| Crystal | Case | Method | Remark | Result |
|---|---|---|---|---|
| normal In-O bond near the interface of a-SiO₂ on a-InGaZnO₄ | 1.8 Å into the amorphous InGaZnO4 from interface 1, total charge 0, reaction: among the atoms of In-O + HF, a step that breaks In-O, In-O, Zn-O, Zn-F, Zn-O and O-H and forms In-O, In-F, Zn-O, Zn-O and O-H | HISS | one path at one site in one model; a more direct path may be much lower; may include a change elsewhere in the stack; not checked against measurements | forward barrier height 1.05 eV; E_a,rev 1.25 eV |
| a Si dangling bond (backed by three C) near the interface of Al2O3 on 4H-SiC(0001) | 0.9 Å into the 4H-SiC from interface 1, the Si face, (0001), of 4H-SiC against Al2O3, total charge 0, reaction: Si• + H2 → Si-H + H | DFT-HSE06 | one path at one site in one model; a doubtful saddle; no saddle lies above both ends; this method missed its lab check | forward barrier height 0.26 eV |
| a C dangling bond (backed by three Si) near the interface of SiO2 on the polar faces of 4H-SiC (model 4) | 0.8 Å into the 4H-SiC from interface 2, the C face, (000-1), of 4H-SiC against SiO2, total charge 0, reaction: C• + H2 → C-H + H | LC-ωPBE | one path at one site in one model; the same calculation in HSE06 missed its lab check | forward barrier height 0.64 eV; E_a,rev 0.76 eV; total-energy change from initial to final state -0.12 eV |
| an O vacancy near the interface of Al2O3 on Si(001) | 0.2 Å into the amorphous Al2O3 from interface 1, the upper (001) face of Si against Al2O3, total charge +1, reaction: H in the O vacancy → the vacancy + H on a nearby anion | DFT-r2SCAN | one path at one site in one model; more than one step, with one saddle converged; not checked against measurements | forward barrier height 1.85 eV; E_a,rev 1.69 eV |
| near-interface oxygen vacancy in a-Al₂O₃/a-In₃GaZn₂O₈ | 2.2 Å into the amorphous Al2O3 from interface 1, total charge +1, reaction: H in the O vacancy → the vacancy + H on a nearby anion | DFT-HSE06 | one path at one site in one model; an end point may not be fully relaxed; more than one step, with one saddle converged; the path dips below its start; the reactants have a lower arrangement; not checked against measurements | forward barrier height 2.74 eV |
| regular O atom near the a-HfO₂/a-InGaZnO₄ interface | 1.4 Å into the amorphous InGaZnO4 from interface 1, total charge +1, reaction: O-H → H on another O, sought towards the channel's middle | HISS | one path at one site in one model; not checked against measurements | forward barrier height 0.51 eV |
| Si(001) surface covered with Si₄O₅N₂ | Si dangling bond (backed by three Si, a centre of the Pb family) near the interface, 0.9 Å into the Si from interface 1, total charge 0, reaction: Si-H + H′2 → Si-H′ + HH′ | DFT-r2SCAN | one path at one site in one model; the same calculation in HSE06 missed its lab check | forward barrier height 2.04 eV; E_a,rev 1.94 eV; total-energy change from initial to final state 0.11 eV |
| near-interface Si dangling bond backed by three O, SiO₂ on Si₀.₇₅Ge₀.₂₅(110) strained to Si | 4.3 Å into the amorphous SiO2 from interface 2, total charge 0, reaction: Si• + HF → Si-F + H | LC-ωPBE | one path at one site in one model; not checked against measurements | forward barrier height 0.78 eV; E_a,rev 1.79 eV; total-energy change from initial to final state -1.01 eV |
| threefold-coordinated Ge atom with one dangling bond and three Ge neighbours, near the interface between GeO₂ and Ge(001) | 0.9 Å into the Ge from interface 1, total charge 0, reaction: Ge• + H2 → Ge-H + H | RPBE | one path at one site in one model; not checked against measurements | forward barrier height 1.72 eV |
| Ge dangling-bond defect of the Ge_2O≡Ge type near the interface of Al₂O₃ on Ge(001) | 0.9 Å into the Ge from interface 1, the upper (001) face of Ge against Al2O3, total charge +1, reaction: Ge-H + H on an anion → bare Ge + H2 | HISS | one path at one site in one model; the bonds that change differ from those named; not checked against measurements | forward barrier height 2.09 eV |
| SiO2 on Si(001) (model 3) | Si dangling bond (backed by three Si, a model of the Pb1 centre) near the interface, 1.0 Å into the Si from interface 1, total charge 0, reaction: Si-H → bare Si + H in a nearby bond | DFT-HSE06 | one path at one site in one model; this method missed its lab check | forward barrier height 2.60 eV; E_a,rev 0.56 eV; total-energy change from initial to final state 2.04 eV |
| near-interface oxygen vacancy in a-Al₂O₃/a-SiO₂ | 2.1 Å into the amorphous Al2O3 from interface 1, total charge +1, reaction: H in the O vacancy → the vacancy + H on a nearby anion | DFT-HSE06 | one path at one site in one model; not checked against measurements | forward barrier height 2.97 eV |
| oxygen vacancy near the a-HfO₂/a-SiO₂ interface (model 2) | 1.2 Å into the amorphous SiO2 from interface 1, total charge 0, reaction: Si-Si + a free H atom → Si• + H-Si, or a bridge of H | LC-ωPBE | one path at one site in one model; not checked against measurements | forward barrier height 0.12 eV; E_a,rev 0.66 eV; total-energy change from initial to final state -0.53 eV |
| an In dangling bond (backed by two As and one O) near the interface of HfO2 on In-terminated InAs(001) | 0.3 Å into the InAs from interface 1, the upper cation-terminated (001) face of InAs against HfO2, total charge 0, reaction: In• + HF → In-F + H | RPBE | one path at one site in one model; the released atom ends up bonded, not free; not checked against measurements | forward barrier height 0.46 eV; E_a,rev 0.76 eV; total-energy change from initial to final state -0.29 eV |
| silicon dangling bond with two Si neighbors and one O neighbor, near the interface of a HfO₂/SiO₂ bilayer on Si(001) | 0.6 Å into the Si from interface 1, the upper (001) face of Si against SiO2, total charge +1, reaction: Si-H + H in a bond of the channel → bare Si + H2 | HISS | one path at one site in one model; the reactants have a lower arrangement; the same calculation in HSE06 missed its lab check | forward barrier height 1.06 eV; total-energy change from initial to final state 0.28 eV |
| an Al dangling bond (backed by three N) near the interface of Si3N4 on the polar faces of Al0.25Ga0.75N | 0.7 Å into the Al0.25Ga0.75N from interface 1, the metal face, (0001), of Al0.25Ga0.75N against Si3N4, total charge 0, reaction: among the atoms of Al-H + HF, a step that breaks Al-H and N-H and forms H-H | DFT-HSE06 | one path at one site in one model; a more direct path may be much lower; not checked against measurements | forward barrier height 0.37 eV; E_a,rev 0.54 eV |
| O vacancy near the interface of Hf₀.₅Zr₀.₅O₂/SiO₂ on the (001) surface of Si | 0.1 Å into the amorphous SiO2 from interface 2, the first interface of SiO2 with Hf0.5Zr0.5O2, total charge +2, reaction: H in the O vacancy + H on a nearby anion → the vacancy + H2 | DFT-r2SCAN | one path at one site in one model; not checked against measurements | forward barrier height 0.35 eV; E_a,rev 1.23 eV; total-energy change from initial to final state -0.88 eV |
| regular O atom near the a-HfO₂/a-In₂O₃ interface | 0.3 Å into the amorphous In2O3 from interface 2, total charge +1, reaction: O-H → H on another O, sought towards the channel's middle | DFT-r2SCAN | one path at one site in one model; not checked against measurements | forward barrier height 0.36 eV; E_a,rev 0.60 eV; total-energy change from initial to final state -0.23 eV |
| a Ga dangling bond (backed by three N) near the interface of Si3N4 on the polar faces of GaN | 0.6 Å into the GaN from interface 1, the Ga face, (0001), of GaN against Si3N4, total charge 0, reaction: Ga-H → bare Ga + H on a nearby anion | HISS | one path at one site in one model; not checked against measurements | forward barrier height 1.96 eV; E_a,rev 0.42 eV; total-energy change from initial to final state 1.54 eV |
| a Si dangling bond (backed by two Si and one O) near the interface of HfO2 on Si(001) | 0.4 Å into the Si from interface 1, the upper (001) face of Si against HfO2, total charge +1, reaction: Si-H + H on an anion → bare Si + H2 | DFT-r2SCAN | one path at one site in one model; a doubtful saddle; no saddle lies above both ends; more than one step, with one saddle converged; the same calculation in HSE06 missed its lab check | forward barrier height 2.21 eV |
| near-interface oxygen vacancy in a-Al₂O₃/a-InGaZnO₄ | 1.6 Å into the amorphous InGaZnO4 from interface 2, total charge +2, reaction: H in the O vacancy + H on a nearby anion → the vacancy + H2 | DFT-r2SCAN | one path at one site in one model; an end point may not be fully relaxed; the reactants have a lower arrangement; not checked against measurements | forward barrier height 1.12 eV |
| near-interface oxygen vacancy in a-Al₂O₃/a-InGaZn₄O₇ | 0.1 Å into the amorphous Al2O3 from interface 1, total charge +2, reaction: H in the O vacancy + H on a nearby anion → the vacancy + H2 | DFT-r2SCAN | one path at one site in one model; an end point may not be fully relaxed; more than one step, with one saddle converged; the path dips below its start; not checked against measurements | forward barrier height 0.38 eV |
| an N dangling bond (backed by two Si) near the interface of Si3N4 on Si(001) | 0.1 Å into the Si from interface 2, total charge 0, reaction: N• + H2 → N-H + H | r²SCAN+rVV10 | one path at one site in one model; the released atom ends up bonded, not free; not checked against measurements | forward barrier height 0.03 eV |
| a regular Al-O bond near the interface of Al2O3 on Al0.25Ga0.75N(0001) | 1.6 Å into the amorphous Al2O3 from interface 1, the Ga face, (0001), of Al0.25Ga0.75N against Al2O3, total charge 0, reaction: among the atoms of Al-O + HF, a step that breaks O-Al, Al-F, O-H and Al-F and forms O-H, O-Al, Al-F and Al-F | DFT-r2SCAN | one path at one site in one model; a more direct path may be much lower; not checked against measurements | forward barrier height 2.48 eV; E_a,rev 0.32 eV |